DFT results

1. PtS2 (platinum sulfide) in P-3m1, two-dimensional structure, number of layers: 2: DFT (LDA) electron affinity 4.72 eV
2. delafossite AgInO2 in R-3m, (11-20) surface, 6.6 Å film: DFT (PBEsol) electron affinity 4.68 eV
3. rock-salt NaCl in Fm-3m, (110) surface, 15.8 Å film: HSE06@PBE electron affinity 1.59 eV [expt.: NaCl (Fm-3m): electron affinity 0.5 eV (single crystal, from Ag vacuum threshold minus Ag contact barrier, internal photoemission threshold)]
4. LaY4N5 (lanthanum yttrium nitride) in R-3m, (11-20) slab, d_slab = 7.0 Å: DFT (PBE) electron affinity 1.79 eV
5. ordered InSe0.5S0.5, As substituting for Se in a sheet, site fraction 1/8: DFT (r2SCAN) electron affinity 5.65 eV
6. (110)-oriented rock-salt LiI surface, d_slab = 10.5 Å: LAK electron affinity 1.85 eV [expt.: LiI (Fm-3m): electron affinity 1.4 eV]
7. SiSSe, two-dimensional structure: hybrid DFT (HSE06) (remark: doubtful) electron affinity 5.09 eV
8. (11-20)-oriented Al2NP surface in R3m, d_slab = 5.2 Å: DFT (PBE) electron affinity 4.36 eV